Computed values

[HSE06@PBE] SnGeSe2 (#26), (001) in-plane biaxial strain of -0.5%: calculated minimum direct band gap = 1.387 eV
[PBEsol] Mn3Fe3SnGe (#187), P = 10 GPa: electronic DOS in a window of about ±0.2 eV centered on the Fermi energy = 0.816 states/eV per atom, spin polarization around the Fermi energy = 15.88 %, largest atomic spin magnetic moment = 1.665 μB
[PBE] PbFCl-type BaFCl, (001) in-plane biaxial strain of +2.4%: lattice parameter along the a axis = 4.533 Å, cell parameter along the c axis = 7.127 Å, calculated density = 4.349 g cm⁻³, average nearest-neighbour interatomic distance = 2.854 Å, minimum first-shell distance around Ba = 2.684 Å, longest Ba–X distance (X = first-shell neighbor) = 2.684 Å [measured: unstrained BaFCl (tetragonal, P4/nmm): density = 4.51 g/cm³ (291 K); unstrained BaFCl (E01 type, P4/nmm): a = 4.38, c = 7.23 Å (X-ray diffraction)]
[optB88-vdW] PtCd2Zn (#123), under uniaxial strain of -2% in the [001] direction: mean atomic volume = 19 Å3/atom
[HSE06@PBE] NaMgP (#186), (0001) in-plane biaxial strain of +1.5%: calculated minimum direct band gap = 1.692 eV
[PBEsol] CsCl-type LiAu (Pm-3m), +3% shear strain between [001] and [110]: electronic DOS in a window of about ±0.2 eV centered on the Fermi energy = 0.250 states/eV per atom, energy difference ΔE with respect to the unstrained lattice = 2.197 meV per atom, τ_shear = 1.545 GPa
[HSE06] InScSTe2, 2D form: calculated electronic band gap = 0.8 eV
[r2SCAN] SnGeSi (#156), under uniaxial strain of -1% in the [11-20] direction: lattice parameter along the a axis = 4.172 Å, cell parameter along the c axis = 10.26 Å, calculated density = 4.744 g cm⁻³, average nearest-neighbour interatomic distance = 2.510 Å, minimum first-shell distance around Ge = 2.409 Å, longest Ge–X distance (X = first-shell neighbor) = 2.636 Å
[LDA] SnGe3SSe3 (#6): mean atomic volume = 22 Å3/atom
[Stillinger-Weber (force field)] CdZn2Te3 (#119), +4.5% shear deformation between [001] and [110]: wavenumber of the lowest-lying optical phonon at the Brillouin zone centre (negative if imaginary) = 60.81 1/cm
[PBEsol] Sc2AlBi3 (#187): mean atomic volume = 27 Å3/atom
[r²SCAN+D3(BJ)] TaPtTe4 (P2/m): average Te-site bond length (3 nearest neighbors) = 2.752 Å
[PBEsol] rock-salt VC, (001) in-plane biaxial strain of +0.8%: wavenumber of the lowest-lying optical phonon at the Brillouin zone centre (negative if imaginary) = 542.4 1/cm
[PBEsol] Ni3N (#182): ΔE_f = -0.1 eV per atom
[PBEsol] NaMnSb (#129), +2% [110] uniaxial strain, lateral dimensions fixed: average nearest-neighbour interatomic distance = 2.864 Å, minimum first-shell distance around Sb = 2.696 Å, longest Sb–X distance (X = first-shell neighbor) = 2.696 Å
[PET-MAD-S 1.6+D3(BJ) (machine-learned potential)] Ga2SeS (#186): ΔE_f = -0.8 eV per atom